Within r2SCAN with HSE06 band edges, chlorine on the oxygen site (ClO) in monoclinic WBaTeO5F2 (#14) (Wyckoff position 4e (0.27, 0.74, 0.77), at the chemical potential limit most favorable to the defect) is found to have a defect formation enthalpy with the Fermi energy at midgap of 1.10 eV.
Within r2SCAN+rVV10 with HSE06 band edges, germanium on the phosphorus site (GeP) in orthorhombic In5Ba2P5 (#62) (4c position, (x, y, z) = (0.3, 0.25, 0.12), growth chemical potentials minimizing the defect's E_form) is found to have a defect formation enthalpy with the Fermi energy at midgap of -0.03 eV.
Within r2SCAN with HSE06 band edges, Ce incorporated on the Bi sublattice in tetragonal scheelite bismuth orthovanadate (I41/a, tetragonal) (under the most favorable growth conditions for the defect) is found to have a defect formation enthalpy with the Fermi energy at midgap of -0.03 eV.
A selenium antisite on the sulfur site (SeS) in hexagonal W3Se4S2 (#187) (under the most favorable growth conditions for the defect) was studied in r2SCAN+rVV10 with HSE06 band edges (remark: The perfect crystal gains by a distortion that a defect or a carrier set off in another calculation, so it is probably unstable at 0 K, and these numbers are for the undistorted form; Its formation energy is below zero at every Fermi level, so either the crystal takes up this defect in bulk, or a competing phase that would limit it isn't listed), where its defect formation enthalpy with the Fermi energy at midgap equals -0.12 eV.
A bismuth self-interstitial (Bi_i) in rhombohedral perovskite AlBiO3 (under the most favorable growth conditions for the defect) was studied in r2SCAN with HSE06 band edges (remark: further charges may be stable), where its defect formation enthalpy with the Fermi energy at midgap equals 7.10 eV.
Within r2SCAN with HSE06 band edges, the arsenic vacancy (VAs) in monoclinic AgSnO5As (#15) (atomic chemical potentials pinned by the products of host decomposition) (remark: further charges may be stable) is found to have a defect formation enthalpy with the Fermi energy at midgap of 6.40 eV.
Sc on In's site in Ag2ScInO4 (P-3m1) (in equilibrium with the phases into which the crystal would decompose) was studied in r2SCAN with HSE06 band edges, where its defect formation enthalpy with the Fermi energy at midgap equals 0.15 eV.
Within r2SCAN+rVV10 with HSE06 band edges, Sb on Te's site in BiSiTe3 (P-31m) (in the growth that favours it most) (remark: further charges may be stable) is found to have a defect formation enthalpy with the Fermi energy at midgap of 0.36 eV.
Within r2SCAN+rVV10 with HSE06 band edges, Al vacancy in AgAlSiSe4 (I-4) (in the growth that favours it most) (remark: further charges may be stable) is found to have a defect formation enthalpy with the Fermi energy at midgap of 1.31 eV.
Nitrogen on the oxygen site (NO) in CaCl2-type platinic oxide (atomic chemical potentials pinned by the products of host decomposition) was studied in r2SCAN with HSE06 band edges, where its defect formation enthalpy with the Fermi energy at midgap equals 2.42 eV.
Within r2SCAN with HSE06 band edges, antimony on the tin site (SbSn) in MgAgAs-type SnAuSc (under the most favorable growth conditions for the defect) is found to have a defect formation enthalpy with the Fermi energy at midgap of 0.07 eV.
Within r2SCAN with HSE06 band edges, a germanium self-interstitial (Ge_i) in tetragonal magnesium germanium diarsenide (MgGeAs2) (#122) (under the most favorable growth conditions for the defect) (remark: further charges may be stable) is found to have a defect formation enthalpy with the Fermi energy at midgap of 3.07 eV.
Interstitial Se in CdZn3Se4 (Amm2) (in the growth that favours it most) was studied in r2SCAN+rVV10 with HSE06 band edges, where its defect formation enthalpy with the Fermi energy at midgap equals 1.68 eV.
La on Ca's site in CaSe2O5 (Pbca) (in the growth that favours it most) was studied in r2SCAN with HSE06 band edges (remark: further charges may be stable), where its defect formation enthalpy with the Fermi energy at midgap equals 0.83 eV.
Within r2SCAN with HSE06 band edges, interstitial Ag in Ag10Si3S11 (P-1) (in the growth that favours it most) is found to have a defect formation enthalpy with the Fermi energy at midgap of 0.64 eV.
Magnesium on the gallium site (MgGa) in cubic Al3GaAs4 (#215) (under the most favorable growth conditions for the defect) was studied in r2SCAN with HSE06 band edges, where its defect formation enthalpy with the Fermi energy at midgap equals 0.35 eV.